{"formula": "Co2Si2TaV", "sg": "Pmn21", "xc": "r²SCAN", "ωp,min over all directions [eV]": 0.92, "max. eigenvalue of the ωp tensor [eV]": 1.45, "a-axis plasma energy ħω_p [eV]": 1.45, "unscreened plasma frequency along b [eV]": 0.92, "ωp (E ∥ c) [eV]": 1.13, "RMS Fermi velocity vF,rms [10⁵ m/s]": 1.53}
{"formula": "SrCu9Al4", "sg": "I4/mcm", "xc": "r²SCAN", "bulk resistivity at room temperature [μΩ cm]": 20}
{"formula": "ordered Ag4Br0.5Cl0.5", "sg": "Amm2", "xc": "r2SCAN, from the optical spectrum", "intraband plasma frequency [eV]": 4.22}
{"formula": "NNa5Sr2", "sg": "R-3m", "xc": "r²SCAN", "density ρ [g/cm3]": 1.79, "energy above the convex hull of competing phases [meV atom⁻¹]": 5, "cohesive energy [eV/atom]": 1.97, "N(EF) [per eV per atom]": 0.41}
{"formula": "PdZnAs", "sg": "F-43m", "xc": "PBEsol with the coupling to phonons", "linear specific heat coefficient [mJ/(mol K²)]": 5.31}
{"formula": "GaGe2LiN4", "sg": "Pc", "xc": "HSE06", "calculated smallest direct band-gap energy Eg,dir [eV]": 4.00, "density ρ [g/cm3]": 5.27, "energy above the convex hull of competing phases [meV atom⁻¹]": -13}
{"formula": "PdPtSeTe", "sg": "P42212", "xc": "HSE06", "formation energy per atom [eV/atom]": -0.4}
{"formula": "HfSnO4", "sg": "Cmmm", "case": "temperature: 300", "xc": "Boltzmann equation in the hybrid HSE06", "orientationally averaged κph at T = 300 K from the BTE with HSE06 force constants [W/(m K)]": 33.65, "HSE06 Boltzmann-transport lattice thermal conductivity κl along the poorest-conducting direction at 300 K [W/(m K)]": 25.49, "κL,max/κL,min at 300 K (HSE06, BTE)": 1.87, "mean frequency-normalised phonon linewidth at 300 K from HSE06 Boltzmann transport [%]": 1.03, "coherence fraction κC/κL at 300 K (HSE06, BTE) [%]": 0.95}